First-principles data

* BaCrS₂(100) surface (space group P4/nmm, no. 129), top layer BaCrS₂, then BaCrS₂: r2SCAN directionally averaged tensile surface stress 1.1 N/m
* SrAgBi(101̄0) surface (space group P6₃/mmc, no. 194), top layer Ag (out of AgBi), then Bi (out of AgBi) and 2 Sr: r2SCAN+rVV10 directionally averaged tensile surface stress -0.1 N/m
* Sc₂FeRh₅B₂(110) surface (space group P4/mbm, no. 127), top layer half a plane of Fe, then ScRh₂: r2SCAN directionally averaged tensile surface stress 2.3 N/m
* BiRhO3 (space group Pnma), (100) surface, ending in 2 O over Bi: r2SCAN directionally averaged tensile surface stress 1.5 N/m
* CaYAuTe3 (space group P21/m), (001) surface, ending in 2 Te over Y: r2SCAN+rVV10 directionally averaged tensile surface stress 0.6 N/m
* Hf₂Cd(103) surface (space group I4/mmm, no. 139), top layer Hf₂Cd, then Hf₂Cd: r2SCAN directionally averaged tensile surface stress 1.7 N/m
* Hf₂GaC(101̄0) surface (space group P6₃/mmc, no. 194), top layer Ga (out of Hf₂Ga), then 2 Hf (out of Hf₂Ga) and 2 C: r2SCAN directionally averaged tensile surface stress 1.8 N/m
* C₇H₈CuIN₂O(010) surface (space group P1̄, no. 2), top layer H (out of CH), then 2 H, C, H, CO, C, CNH₂, C, C (out of CH) and CH: r2SCAN+rVV10 directionally averaged tensile surface stress 0.0 N/m
* ordered Mg₀.₂₅Zn₀.₇₅Te(001) surface (space group I4̄2m, no. 121), top layer half a plane of Zn, then 2 Te: r2SCAN+rVV10 directionally averaged tensile surface stress -0.1 N/m
* V8Zn (space group I4/mmm), (101) surface, ending in 3 V over V2Zn: r2SCAN directionally averaged tensile surface stress 1.1 N/m
* cubic lanthanum titanium trioxide(210) surface, top layer half a plane of TiO₂, then LaO: r2SCAN directionally averaged tensile surface stress 0.5 N/m
* WCoP₂(0001) surface (space group P6₃/mmc, no. 194), top layer half a plane of Co, then P: r2SCAN directionally averaged tensile surface stress 3.2 N/m
* TaNiGe(001) surface (space group Pnma, no. 62), top layer Ni, then Ge: r2SCAN directionally averaged tensile surface stress 2.8 N/m
* MnCo2 (space group Cmcm), (001) surface, ending in MnCo2 over MnCo2: r2SCAN directionally averaged tensile surface stress 0.5 N/m
* BiCu₃Se₄(102) surface (space group I4̄2m, no. 121), top layer Se, then BiCu₃Se₂: r2SCAN directionally averaged tensile surface stress 0.4 N/m
* KScO₂(0001) surface (space group R3̄m, no. 166), top layer half a plane of K, then O: r2SCAN (remark: The ionisation energy lies outside the usual range, so it may be wrong; The electron affinity lies outside the usual range, so it may be wrong) directionally averaged tensile surface stress 0.3 N/m
* Ba₂ZnF₆(116) surface (space group I4/mmm, no. 139), top layer F, then half a plane of F and Ba: r2SCAN directionally averaged tensile surface stress 0.5 N/m
* SmCuSn(101̄0) surface (space group P6₃mc, no. 186), top layer CuSn, then 2 Sm: r2SCAN directionally averaged tensile surface stress 0.3 N/m
* Zr₂N(110) surface (space group P4₂/mnm, no. 136), top layer Zr, then Zr₂N₂: r2SCAN directionally averaged tensile surface stress 1.6 N/m
* tetragonal BaNi₂As₂(101) surface (space group I4/mmm, no. 139), top layer As, then Ni: r2SCAN directionally averaged tensile surface stress 1.2 N/m
* L21 Au₂ZrIn(100) surface, top layer half a plane of Au, then ZrIn: r2SCAN directionally averaged tensile surface stress 1.4 N/m
* TiRh₄In₃(001) surface (space group I4/mmm, no. 139), top layer half a plane of In, then 2 Rh: r2SCAN directionally averaged tensile surface stress 0.4 N/m
* rutile rhodium(IV) oxide(101) surface, top layer O, then Rh: r2SCAN directionally averaged tensile surface stress 1.1 N/m
* Gd₂Mo₂C₃(311̄) surface (space group C2/m, no. 12), top layer Mo, then Gd₂C₃: r2SCAN directionally averaged tensile surface stress 1.3 N/m
* Rh3Te2 (space group Cmcm), (001) surface, ending in half a plane of Te over Rh: r2SCAN directionally averaged tensile surface stress 0.8 N/m
* CuIn₃P₂Te₂(001) surface (space group P4̄m2, no. 115), top layer half a plane of Cu, then Te: r2SCAN+rVV10 directionally averaged tensile surface stress 0.1 N/m
* Li8Bi2PdO10 (space group C2/m), (001) surface, ending in Li over O: r2SCAN directionally averaged tensile surface stress -0.1 N/m
* CdGa₄Sb₄Se(112̄0) surface (space group R3m, no. 160), top layer CdGa₄Sb₄Se, then CdGa₄Sb₄Se: r2SCAN+rVV10 directionally averaged tensile surface stress 0.4 N/m
* KLuS₂ (potassium lutetium sulfide) (space group R3̄m, no. 166), (101̄4) surface plane, top layer S, then KLu: r2SCAN directionally averaged tensile surface stress 0.7 N/m
* SrO2 (space group C2/c), (110) surface, ending in O over Sr: r2SCAN directionally averaged tensile surface stress 0.0 N/m
* C12H12CdI2N6 (space group P-1), (11-1) surface, ending in 2 H over 2 H and C2I: r2SCAN+rVV10 directionally averaged tensile surface stress 0.1 N/m
* AgInS2 (space group R-3m), (10-11) surface, ending in half a plane of Ag over S: r2SCAN directionally averaged tensile surface stress -0.3 N/m